compound  system  method  remark  result
beta-SiC  cobalt at the silicon position, most stable geometry for each charge state  HSE06 hybrid DFT  the spin is unsure; not checked against measurements  relaxation volume (charge state -1, electron reservoir at the VBM) 3.8 Å^3; relaxation volume (charge state -1, electron reservoir at the CBM) 4.2 Å^3; min. slope of formation energy vs. (001) biaxial tensile strain across orientational variants of the defect, q = -1, EF = VBM -85 meV/%; (dE_f/dε_∥)_max over orientations, (001) biaxial strain, tension positive, q = -1, EF = E_VBM -48 meV/%; lowest slope of formation energy vs. tensile strain among defect orientations, uniaxial stress along [110], charge -1, Fermi level at the valence band maximum -45 meV/%; formation energy change per unit tensile strain under [110] uniaxial stress, highest value over orientations, q = -1, EF at the valence band maximum -26 meV/%
the gas-phase addition MoO2I2 + NH3 → Mo(NH2O)(OH)I2  -  ωB97X-D3(BJ)  -  transition-state entropy at 298 K and 1 bar (relative to the separated reactants, triplet path, step 1 of 2) -123.8 J/(mol K); zero-point contribution to the transition-state enthalpy (relative to the separated reactants, triplet path, step 1 of 2) 6.7 kJ/mol